Simulation summary

formula & system & method & remark & segregation energy from the same defect in bulk NiSi2 (negative if bound) [eV] \\
\hline
diffusion of the interstitial H along the coincidence interface of Si-terminated NiSi2(111) with Ta-terminated WC-type TaN(0001) & matched at 7:12 surface cells, rotated by 10.9°, TaN strained by -1% and -1% & DFT-PBEsol & the same calculation in r2SCAN missed its lab check; an idealized interface & -1.67 \\